Calculated properties

CoInSi [P21/m] ((010) in-plane biaxial strain of +3%, no out-of-plane cell relaxation) was studied in r²SCAN, where its ⟨d_NN⟩ equals 2.431 angstrom, its distance from silicon to the closest atom in its first coordination shell equals 2.301 angstrom and its longest Si–neighbour distance in the first coordination sphere equals 2.562 angstrom.